| crystal | space group | functional | remark | result |
|---|---|---|---|---|
| PdAlSn | F-43m, cubic | LDA | - | density of electronic states g(E) within roughly 0.4 eV on either side of the Fermi level 0.324 states/eV per atom |
| CaS3 | Aea2 | GLLB-SC | - | CBM effective mass 0.77 m_0 |
| PF3 (trifluorophosphine) | Ama2, orthorhombic | SCAN+rVV10 | doubtful: the pseudopotential, basis or grid may have caused an error | volume per atom 15.7 Å³ per atom |
| Sc2YAl2N5 | R-3m, rhombohedral | HSE06 | doubtful: it includes the strain energy of another functional's geometry | ΔE_f -1.58 eV per atom |